DFT results

- Cu in No. 225, pair of substitutional tantalum (replacing copper) and interstitial hydrogen atoms, 108-site supercell, 1.91 Å apart, sharing 3 host neighbours, H beside 3 Cu: r2SCAN minimum H-Cu distance 1.64 Å